r²SCAN+rVV10 predicts that SnPbTe₂ (No. 123) has a distance to the next valence band of 0.68 eV.